At the r2SCAN on r2SCAN+rVV10 geometries level, a Cl atom (bonded to Si) of intact adsorbed SiCl4 on bare cubic TaN(100), distorted (coverage 0.65 per nm²) (remark: the thin slab distorts; the surface is metastable, as it has a lower form; partly dissociated, with a bond stretched by over 18%; at best metastable, as a reacted form is lower) shows a Bader charge on Cl in the ground state of -0.74 e, a Bader charge of Cl with the core hole (hole charge included) of -0.07 e and an adsorbate's uptake of Bader electrons in response to core ionisation (overstates the charge transfer) of 0.61.